First-principles data

r2SCAN+U predicts that Mn8Li3O16 (space group Pm, No. 6) (element: Li) has a mean Li–host binding energy of 4.33 eV, an average potential vs. Li metal for complete Li removal of 4.33 V, a volume expansion on Li insertion, relative to the empty host of 5.0 % and a ΔE vs. competing phases (all Li extracted) of 131 meV/atom.
HSE06 gives CoLi2O2 (space group P-3m1, No. 164) (element: Li) a mean Li–host binding energy of 3.09 eV, an average potential vs. Li metal for complete Li removal of 3.09 V, a volume expansion on Li insertion, relative to the empty host of 16.0 %, a ΔE vs. competing phases (all Li extracted) of 318 meV/atom, a theoretical energy gap E_g of the framework with all Li atoms removed of 2.36 eV and a gravimetric energy density as a cathode for Li-ion batteries of 1578 Wh/kg.
r2SCAN+U predicts that LiZn2CoMn2O8 (space group P43212) (element: Li) has a mean Li–host binding energy of 4.86 eV, an average potential vs. Li metal for complete Li removal of 4.86 V, a volume expansion on Li insertion, relative to the empty host of 0.4 %, a ΔE vs. competing phases (all Li extracted) of 68 meV/atom and a max. strain at 100% Li removal of 0.3 %.